Computed values

Compound	Case	Theory	Remark	Dopant or impurity segregation energy, bulk Ru substitutional site as zero (negative if trapped) [eV]
Sc impurity at the (11$\bar{2}$1) symmetric tilt boundary with [1$\bar{1}$00] tilt axis in hexagonal close-packed Ru	substituting for Ru 1.9 Å from the boundary plane, one solute atom per 0.84 nm²	r2SCAN	this method missed its lab check	-0.37